formula & symmetry & functional & result \\
\hline
Sc₅Te₈ (scandium telluride) & C2/m & r²SCAN+rVV10 & volume per atom 30.1 Å3/atom \\
Ca₃Cu₂O₅ (calcium copper oxide) & Immm & r2SCAN & electron band mass 4.00 m_e \\
AgIn3Bi2 & Cmcm & r²SCAN+rVV10 & Vzz at the Ag nucleus -4.85 ×10²¹ V/m²; EFG asymmetry parameter η at the Ag site 0.70; Vzz at the Bi nucleus 37.4 ×10²¹ V/m²; EFG asymmetry parameter η at the Bi site 0.03; Bi quadrupolar coupling constant CQ (absolute value) 382 MHz; highest zero-field quadrupole resonance frequency of the Bi nuclei 63.6 MHz \\
Co(OH)Cl & P6₃mc & r²SCAN+U+rVV10 shifted to the HSE06 gap & static index of refraction (electronic only) 1.86; clamped-ion dielectric permittivity ε(∞) 3.45; refractive index at 589 nm 1.89; static electronic birefringence 0.001; birefringence at a wavelength of 589 nm 0.002; reciprocal dispersive power 39 \\
Y-In-Sn compound Y₂InSn₃ & Cmmm & r2SCAN & formation energy per atom -0.62 eV/atom \\
lanthanum cuprate & Cmce & r2SCAN & effective mass of holes in the c direction 0.48 m_e; mh* along a 3.6 m_e \\
Ni2TiSn & P63/mmc & r2SCAN & distance between nearest nickel atoms 2.46 Å; first-neighbor distance r(Ni–Sn) 2.51 Å; first-neighbor distance r(Ni–Ti) 2.60 Å \\
BaSn2O3 & Cmcm & r2SCAN & conduction-band density-of-states effective mass 0.36 m_e; Nc at 300 K 5.4e+18 cm⁻³; energy separation between the two lowest conduction bands 0.58 eV; hole effective mass 0.40 m_e; m*_DOS,h 0.67 m_e; NV (300 K) 1.4e+19 cm⁻³ \\
Hf-Ti-Zn compound HfTiZn₃ & Cmcm & r2SCAN & DOS(EF) (with SOC) 0.65 per eV per atom; cohesive energy Ec including the spin-orbit interaction 3.24 eV/atom \\
La-Au-Al compound La₂Au₃Al & Pmm2 & r2SCAN & La 5d PDOS per atom integrated over occupied states 2.2; centroid of the occupied La 5d PDOS (EF = 0) -2.64 eV; La 4f PDOS per atom integrated over occupied states 0.2; centroid of the occupied La 4f PDOS (EF = 0) -2.08 eV; Au 5d PDOS per atom integrated over occupied states 9.6; centroid of the occupied Au 5d PDOS (EF = 0) -4.94 eV \\
Ca-Ni compound CaNi & P6₃/mmc & r²SCAN+rVV10 & single-crystal elastic constant C11 86.8 GPa; single-crystal elastic constant C12 28.6 GPa; single-crystal elastic constant C13 13.6 GPa; single-crystal elastic constant C33 48.7 GPa; single-crystal elastic constant C44 7.1 GPa \\
Na₂PtSe₂ (sodium platinum selenide) & Cmc2₁ & r²SCAN shifted to the HSE06 gap & refractive index at 589 nm for light polarized along a 3.29; refractive index nb at 589 nm 2.50; real part of the refractive index for E ∥ c at 589 nm 2.75 \\